Y6BS5 (C2/m) was studied in DFT (r2SCAN), where its color coordinate L* equals 59, its a* value equals 7, its color parameter b* equals 14 and its C*ab equals 15.